orthorhombic Y5NiGa2 (Pbam, no. 55); DFT-r2SCAN; resistivity times mean free path along worst axis 54.0 ×10⁻¹⁶ Ω m²
Sr6Os2ON6 (R-3); DFT-r2SCAN; resistivity times mean free path along worst axis 761 ×10⁻¹⁶ Ω m²
tetragonal Zr2Pt9Sn (P4/mmm, no. 123); DFT-r2SCAN; resistivity times mean free path along worst axis 85.9 ×10⁻¹⁶ Ω m²
La3GaSi2 (Pnma); DFT-r2SCAN; resistivity times mean free path along worst axis 106 ×10⁻¹⁶ Ω m²
monoclinic Ir4Zn5Ga (C2/m, no. 12); DFT-r2SCAN; resistivity times mean free path along worst axis 21.8 ×10⁻¹⁶ Ω m²
hexagonal CaPd2Ga (P63/mmc, no. 194); DFT-r2SCAN; resistivity times mean free path along worst axis 17.4 ×10⁻¹⁶ Ω m²
monoclinic La6PtP2Se3 (C2/m, no. 12); r2SCAN+rVV10; resistivity times mean free path along worst axis 55.9 ×10⁻¹⁶ Ω m²; spin polarisation of current 8 %
orthorhombic KTl2Sb (Cmcm, no. 63); r2SCAN+rVV10; resistivity times mean free path along worst axis 97.4 ×10⁻¹⁶ Ω m²